Simulation summary

1. Co2NiCu (P-6m2, no. 187): MACE-MPA-0 (machine-learned potential) lowest optical phonon at the zone centre (negative if imaginary) 85.90 cm⁻¹
2. Ca2SnO4 (Pbam, no. 55), -1.5% uniaxial strain along [001], other dimensions held: rigid-ion Morse (force field) lowest optical phonon at the zone centre (negative if imaginary) 95.06 cm⁻¹
3. GaAl2P3 (I-4m2, no. 119), +2% biaxial strain in the (100) plane: DFT-PBEsol lowest optical phonon at the zone centre (negative if imaginary) 106.0 cm⁻¹, mean electronic relative permittivity 9.174, long-wavelength refractive index (mean over directions) 3.029
4. Co2Pt3Al5 (Cmmm, no. 65): PET-OMat-S (machine-learned potential) lowest optical phonon at the zone centre (negative if imaginary) 33.19 cm⁻¹